DFT results

Q: What does HSE give for V_O near the a-Al2O3/a-SiO2 interface (0.5 Å from interface 1 in a-SiO2, coordinated by 1 Al and 1 Si) (remark: one site in one model; a metastable level; this method missed its lab check; includes rebonding)?
A: The vertical level above valence band of amorphous Al2O3 (charge +1 to 0) is 3.60 eV, the relaxation energy after the vertical transition (charge +1 to 0) is 2.16 eV, the vertical level above valence band of amorphous Al2O3 (charge 0 to +1) is -0.11 eV, the relaxation energy after the vertical transition (charge 0 to +1) is 1.56 eV and the mass-weighted displacement ΔQ between the charge states (+1/0) is 4.0 amu^½ Å.